Calculated properties

## BaTl2Se2O8 [R-3m], +1.8% shear strain between [0001] and [11-20]
HSE results
electron effective mass m*: 0.90 m_0

## C2H6Zn [P2_1/c]
optB88-vdW results
V/N: 9.9 Å3/atom

## Ag8In3Sb [R3m]
SG4 results
remark: doubtful: the k-mesh, or the interpolation on it, may be too coarse
average DOS within approximately ±0.4 eV of the Fermi level: 0.271 states/eV per atom

## ordered MoOI0.5Cl3.5 [P1], pressure: 2 GPa
HSE results
calculated E_gap: 1.17 eV

## CaZnPH [P6_3mc]
r²SCAN results
electron effective mass m*: 0.40 m_0

## Rb2TiWN4 [I-4]
SCAN+rVV10 results
electron effective mass m*: 0.56 m_0

## RbPrS2 [R-3m]
GGA-PBEsol results
formation energy from the elements: -1.81 eV per atom

## Al2PoTe2 [Imm2]
optB88-vdW results
lowest q = 0 optical phonon frequency ν_opt (minus sign if imaginary): 27.07 cm^-1